Calculated properties

crystal & space group & case & method & result \\
\hline
tetragonal CaAgPtGe2 & I-4m2 & - & DFT (r2SCAN) & ρ0λ along c 11.13 10⁻¹⁶ Ω m² \\
tetragonal Ta3ZrW2 & P4/mmm & uniaxial strain ∥ [001]: +2% & WC & theoretical electronic band gap 0.00 eV \\